rev-vdW-DF2//r2SCAN+rVV10 gives the reaction O-Mg(C5H5)* + H2O2 → O-Mg(OOH)* + CpH (co-reactant's ligand exchange; following O-H* + MgCp2 → O-Mg(C5H5)* + CpH; the grafted Mg is bonded to one O and one OH of the surface) on α-cristobalite SiO$_2$(101) surface with 4.9 single silanol groups/nm² (1.63 nm² cell) (remark: r2SCAN+rVV10 missed its lab check on barriers; a lower path may exist) a ΔE‡ relative to the adsorbed reactants of 0.32 eV, a transition-state energy relative to the separated reactants of -0.53 eV, a reverse activation energy relative to the adsorbed products of 0.43 eV and an overall barrier for reaction and desorption, taken as the largest uphill energy difference from any earlier to any later state of 0.66 eV.